At the r²SCAN level, InAlP2, P-4m2 phase, with 6.25% of P replaced by Ge (1.4 × 10^21 cm^-3) (ordered alloy, periodic array of neutral dopants, at the undoped r2SCAN lattice, no spin-orbit coupling) (remark: not checked against measurements) shows a shift on doping of the fourth-lowest level into which the valence band edge splits (minority spin) of 0.486 eV and a spectral weight of the fourth-lowest level into which the valence band edge splits (minority spin) of 33 %.